DFT results

CuAgCaSi₂(1 0 0) in I4̄m2, film 8.2 angstroms in thickness | SCAN+rVV10 (remark: doubtful: it includes the strain energy of another functional's geometry) | surface energy 1.3 J/m^2
K2CoV2O7 in P-421m, neutral O vacancy (next to 1 Co and 1 V), 24-atom cell | DFT-r2SCAN | total spin magnetic moment of the cell 6 Bohr magnetons | maximum site-projected spin moment 2.535 Bohr magnetons
ZnBeTe₂(0 1 0) in Pmc2₁, film 21.4 angstroms in thickness | r²SCAN+rVV10 | surface energy 0.5 J/m^2
Hf2NiC in Cmcm, (110) surface, 9.8 Å film | r²SCAN+rVV10 | WF 3.4 eV
K4MnBr6 in R-3c, neutral Mn vacancy, 44-atom cell | DFT (LDA) | total spin magnetic moment of the cell 13 Bohr magnetons | maximum site-projected spin moment 4.729 Bohr magnetons
Cs2PdTe2 in Immm, (010) surface, 12.3 Å film | HSEsol+SOC | electron affinity 3.4 eV
Hf4NbC4 in I4/m, Mo substituting for Nb, 1 in 4 | r²SCAN+rVV10 | substitution energy E_sub 0.9 eV
Al₅Ni₄Ti(1 1 0) in P4/mmm, film 8.0 angstroms in thickness | DFT-r2SCAN | WF 4.6 eV
ZrV4W in F-43m, neutral V vacancy, 24-atom cell | DFT-r2SCAN (remark: doubtful: the result may have an error that comes from the set-up or the analysis) | mean radial shift ⟨Δr⟩ of the defect's first neighbours (negative if inward) -0.122 Å
Pb₃SSeTe in P3m1, substitutional Br impurity at the Se site (site 2 of 2), substituted fraction x = 1/6 | r²SCAN+rVV10 | substitution energy E_sub 0.0 eV
Sn₂LaLi(1 0 0) in Cmcm, film 11.3 angstroms in thickness | DFT-HSE06 | calculated bandgap energy 0.0 eV
PtY₂Te(101̄0) in R3̄m, film 10.6 angstroms in thickness | DFT-HSE06 | density of electronic states g(E) within roughly 0.2 eV on either side of the Fermi level 0.430 states/eV per atom
MgCsI₃ in P6₃/mmc | DFT-HSE06 | calculated largest energy gap near the Fermi level 4.150 eV | calculated HOMO-LUMO energy gap ΔE_HL 4.150 eV [measured: band gap = 4.8 eV (CsNiCl3 type, approximate value)]
Heusler Co₂MnSi | BEEF-vdW | density of electronic states g(E) within roughly 0.4 eV on either side of the Fermi level 0.331 states/eV per atom | spin polarisation of the electronic states near the Fermi level 80.11 % | maximum site-projected spin moment 2.972 Bohr magnetons [measured: ordered moment = 3.6 μB (L21, for Mn)]
Cs2BaCd2O4 in C2/m | DFT-HSE06 | minimum interatomic distance 2.100 Å
Pt₃CoSe₈ in R3̄m, atomically thin sheet, layer count 1 | r²SCAN+rVV10 | calculated bandgap energy 0.0 eV